DFT results

a-InGaZnO4 model prepared by cooling at 3 K/ps, O atom (bonded to 3 Ga; 3.74 Å from the defect) at interstitial H (charge -1; as a hydroxyl; nearest metals Ga at 2.4 Å, In at 2.4 Å, Zn at 2.4 Å, In at 2.7 Å and Ga at 3.4 Å); r2SCAN meta-GGA (remark: such values missed their lab check; a learned potential made the glass; metals trap two of the electrons, and in HSE06 such forms are almost never as stable as charge +1; includes a lasting rearrangement of the glass); C_Q(¹⁷O): 4.70 MHz; EFG asymmetry parameter η: 0.50